Calculated properties

compound & symmetry & system & functional & result & experimental value \\
\hline
Lu$_{2}$RuO$_{5}$ & P2$_{1}$/c, monoclinic & - & r2SCAN meta-GGA & ΔE$_{f}$ -2.82 eV per atom & - \\
CaSc$_{2}$Si$_{2}$ & P2$_{1}$/c, monoclinic & - & r2SCAN meta-GGA & volume 21.8 Å³/atom & - \\
BaCdSbCl(1 0 2) surface & P4/nmm, tetragonal & - & r2SCAN meta-GGA & surface formation energy 0.33 J m⁻² & - \\
Cu$_{3}$ZnO$_{4}$ & Fm$\bar{3}$m, cubic & - & r2SCAN meta-GGA & ΔE$_{f}$ -0.71 eV per atom & - \\
Y$_{3}$TiO$_{6}$ & P1, triclinic & - & r²SCAN+U & maximum local magnetic moment 0.69 Bohr magnetons; μ$_{0M}$ 0.00 T; energy of the lowest non-ferromagnetic order relative to the ferromagnetic state -1 meV per magnetic atom & - \\
LiNbO3-type manganese metastannate & - & - & r²SCAN+U & magnetic moment 0.00 μ_B/atom & - \\
Ni$_{2}$AlSi & P4/mmm, tetragonal & - & r2SCAN meta-GGA & compression modulus 193 GPa & - \\
Pb2TiTcO6 & C2/m & (101) surface & r2SCAN meta-GGA & surface formation energy 0.86 J m⁻² & - \\
β-NaFeO2-type LISe & - & - & r²SCAN+rVV10 & volume 25.9 Å³/atom & - \\
L21 ScCo$_{2}$Ge & - & - & r2SCAN meta-GGA & compression modulus 146 GPa & - \\
InGaN2 & Pna21 & - & r2SCAN meta-GGA & volume 13.3 Å³/atom & - \\
NiSiBO4 & I-4 & - & r²SCAN+U & ΔE$_{f}$ -2.22 eV per atom & - \\
Cs$_{2}$LaF$_{5}$ & Cmcm, orthorhombic & - & PBE0 & volume 23.4 Å³/atom & - \\
Li$_{2}$CoMn$_{7}$Fe$_{2}$W$_{4}$O$_{24}$ & P1, triclinic & - & r²SCAN+U & ΔE$_{f}$ -2.08 eV per atom & - \\
Co$_{9}$H$_{5}$ & I4/mmm, tetragonal & - & r2SCAN meta-GGA & modulus of rigidity (G) 116 GPa; modulus of elasticity in tension 297 GPa & - \\
CuAu$_{5}$Se$_{3}$ & P1, triclinic & - & r²SCAN+rVV10 & energy above the lowest-energy combination of other phases 28 meV per atom; D(E$_{F}$) 0.32 per eV per atom & - \\
Bi2TeO6 & Cmce & (131) surface & r2SCAN meta-GGA & E$_{vac}$ − E$_{VBM}$ 6.82 eV & - \\
Cs2Te & I-42d & - & HSE06 hybrid DFT & calculated band gap E$_{g}$ 2.12 eV & Cs2Te (Pnma): band gap 3.2 eV (p-type) \\
Mn$_{2}$Au$_{2}$Te & I$\bar{4}$m2, tetragonal & - & r²SCAN+rVV10 & volume 22.3 Å³/atom & - \\
UNb3 & P2/m & - & r2SCAN meta-GGA & volume 18.6 Å³/atom & - \\
PaFe$_{2}$ & P6$_{3}$/mmc, hexagonal & - & r2SCAN meta-GGA & maximum local magnetic moment 2.52 Bohr magnetons; μ$_{0M}$ 0.88 T; modulus of the electron spin polarization P(E$_{F}$) 38 %; energy of the lowest non-ferromagnetic order relative to the ferromagnetic state 16 meV per magnetic atom & - \\
Zr$_{3}$O$_{2}$ & Imm2, orthorhombic & - & r2SCAN meta-GGA & magnetic moment 0.00 μ_B/atom & - \\
MnPd$_{4}$H(1 5 1) surface & Cmmm, orthorhombic & - & r2SCAN meta-GGA & surface formation energy 1.30 J m⁻² & - \\
VCrAl & I4mm, tetragonal & - & r2SCAN meta-GGA & magnetic moment 0.00 μ_B/atom & - \\